Calculated properties

With r2SCAN meta-GGA, we obtain for ZnTiZr4Sb2 (I4/mcm) a density of 7.30 g/cm³, an energy above competing phases of -11 meV/atom, a cohesive energy of 4.92 eV/atom and a states at Fermi level of 0.63 per eV per atom.
Calculations on ordered InSb0.25As0.75(110) (Cmcm) with r2SCAN+rVV10 yield an ionization energy of 5.1 eV.